Calculations on a neutral C atom on As's site in clean GaAs(110), strained by +3.0% in its plane (1.44 nm² cell) with rev-vdW-DF2//r2SCAN+rVV10 (remark: r2SCAN+rVV10 missed its lab check) yield a segregation energy from the sixth atomic layer to the top atomic layer (negative if favourable) of 0.22 eV, a segregation energy from the sixth atomic layer to the second atomic layer (negative if favourable) of -0.15 eV, a segregation energy from the sixth atomic layer to the third atomic layer (negative if favourable) of 0.05 eV and a segregation energy from the sixth atomic layer to the fourth atomic layer (negative if favourable) of -0.04 eV.
With HSE06-D3(BJ)//r2SCAN+rVV10, we obtain for a neutral Zn atom on In's site in adsorbate-free InSb(110) (1.80 nm² cell) (remark: r2SCAN+rVV10 missed its lab check; its electronic state is in doubt) a segregation energy from the sixth atomic layer to the top atomic layer (negative if favourable) of -0.11 eV, a segregation energy from the sixth atomic layer to the second atomic layer (negative if favourable) of 0.10 eV, a segregation energy from the sixth atomic layer to the third atomic layer (negative if favourable) of -0.01 eV and a segregation energy from the sixth atomic layer to the fourth atomic layer (negative if favourable) of -0.02 eV.
Calculations on a neutral Sb atom on As's site in clean (110) surface of GaAs strained in-plane by +3.0% (1.44 nm² cell) with rev-vdW-DF2//r2SCAN+rVV10 (remark: r2SCAN+rVV10 missed its lab check) yield a segregation energy from the sixth atomic layer to the top atomic layer (negative if favourable) of -0.30 eV, a segregation energy from the sixth atomic layer to the second atomic layer (negative if favourable) of -0.05 eV, a segregation energy from the sixth atomic layer to the third atomic layer (negative if favourable) of -0.05 eV and a segregation energy from the sixth atomic layer to the fourth atomic layer (negative if favourable) of -0.02 eV.
Calculations on a neutral Be atom on In's site in adsorbate-free InN(10-10) (1.61 nm² cell) with HSE06-D3(BJ)//r2SCAN+rVV10 (remark: r2SCAN+rVV10 missed its lab check; may include the trapping of the dopant's carrier) yield a segregation energy from the sixth atomic layer to the top atomic layer (negative if favourable) of -2.42 eV, a segregation energy from the sixth atomic layer to the second atomic layer (negative if favourable) of -1.19 eV, a segregation energy from the sixth atomic layer to the third atomic layer (negative if favourable) of -0.84 eV and a segregation energy from the sixth atomic layer to the fourth atomic layer (negative if favourable) of -0.51 eV.
Calculations on a neutral Bi atom on Si's site in chlorine-passivated silicon (110) surface (1.25 nm² cell) with RPBE//r2SCAN+rVV10 (remark: r2SCAN+rVV10 missed its lab check; includes the strain of a crowded layer) yield a segregation energy from the sixth atomic layer to the top atomic layer (negative if favourable) of -0.41 eV, a segregation energy from the sixth atomic layer to the second atomic layer (negative if favourable) of -0.16 eV, a segregation energy from the sixth atomic layer to the third atomic layer (negative if favourable) of -0.03 eV, a segregation energy from the sixth atomic layer to the fourth atomic layer (negative if favourable) of -0.05 eV and a segregation energy from the sixth atomic layer to the top atomic layer, with that site's Cl gone to the gas as ½ Cl2 (negative if favourable) of -0.73 eV.
Calculations on a neutral S atom on Ge's site in H-covered Ge(110) (1.36 nm² cell) with r2SCAN+rVV10 (remark: this method missed its lab check; includes a rearrangement of the surface) yield a segregation energy from the sixth atomic layer to the top atomic layer (negative if favourable) of -0.94 eV, a segregation energy from the sixth atomic layer to the second atomic layer (negative if favourable) of -0.45 eV and a segregation energy from the sixth atomic layer to the third atomic layer (negative if favourable) of -0.08 eV.
With r2SCAN+rVV10, we obtain for a neutral Mg atom on Al's site in adsorbate-free AlSb(110) (1.61 nm² cell) (remark: this method missed its lab check) a segregation energy from the sixth atomic layer to the top atomic layer (negative if favourable) of -0.46 eV, a segregation energy from the sixth atomic layer to the second atomic layer (negative if favourable) of -0.14 eV, a segregation energy from the sixth atomic layer to the third atomic layer (negative if favourable) of -0.03 eV and a segregation energy from the sixth atomic layer to the fourth atomic layer (negative if favourable) of -0.01 eV.
With HSE06-D3(BJ)//r2SCAN+rVV10, we obtain for a neutral Te atom on P's site in clean GaP(110) (1.25 nm² cell) (remark: r2SCAN+rVV10 missed its lab check; its electronic state is in doubt; may include the trapping of the dopant's carrier) a segregation energy from the sixth atomic layer to the top atomic layer (negative if favourable) of -1.36 eV, a segregation energy from the sixth atomic layer to the second atomic layer (negative if favourable) of -0.40 eV, a segregation energy from the sixth atomic layer to the third atomic layer (negative if favourable) of -0.44 eV and a segregation energy from the sixth atomic layer to the fourth atomic layer (negative if favourable) of -0.25 eV.
With r2SCAN+rVV10, we obtain for a neutral As atom on Sb's site in adsorbate-free InSb(110) (1.80 nm² cell) (remark: this method missed its lab check) a segregation energy from the sixth atomic layer to the top atomic layer (negative if favourable) of 0.11 eV, a segregation energy from the sixth atomic layer to the second atomic layer (negative if favourable) of -0.03 eV, a segregation energy from the sixth atomic layer to the third atomic layer (negative if favourable) of 0.05 eV and a segregation energy from the sixth atomic layer to the fourth atomic layer (negative if favourable) of 0.00 eV.